ScOCl (#59) | r2SCAN+rVV10 | hole density-of-states effective mass 3.6 mₑ | effective valence band density of states (300 K) 1.7e+20 cm⁻³ | E(VB) − E(VB−1) 0.00 eV